First-principles data

Crystal, Symmetry, System, Functional, Remark, Result
CrSbI, "P6̄m2, no. 187", on the lattice of WSbI, rev-vdW-DF2, -, N(E) within ~0.2 eV of E_F 0.895 states/eV per atom; spin polarization around the Fermi energy -14.33 %; maximum atom-resolved spin moment 2.873 μB
TiW4Ru5, P4/mmm, +2.4% biaxial strain in the (001) plane, revTPSS, -, computed VBM–CBM gap 0.0 eV
PbAl₂ZrO₆, "Imm2, no. 44", -1.5% biaxial strain in the (010) plane, DFT (PBEsol), -, strain energy per atom 4.875 meV atom⁻¹; average of the two in-plane principal stresses (tension taken as positive) -4.966 GPa
SrSnZr₂O₆, "P4/mmm, no. 123", -, DFT (PBEsol), -, theoretical density 5.723 g/cm³; average nearest-neighbour interatomic distance 2.231 Å; a 4.127 Å; c-axis length 8.260 Å; mean distance between the strontium site and the 12 closest atoms 2.896 Å
Mn₃SnO, "P4̄m2, no. 115", -, PBE+U, -, magnetization M 0.0 μB/atom
Li₃SrGaTe₄, "P4̄3m, no. 215", -, DFT (PBEsol), without LO-TO splitting, top zone-centre optical mode 373 cm⁻¹
InYAl₂N₄, "Pmm2, no. 25", on the lattice of InScAl2N4, DFT (PBE), -, average nearest-neighbour interatomic distance 1.956 Å; mean distance between the yttrium site and the 5 closest atoms 2.231 Å
WSnS₄, "P3̄m1, no. 164", -, optB86b-vdW, -, atomic volume 20 Å³/atom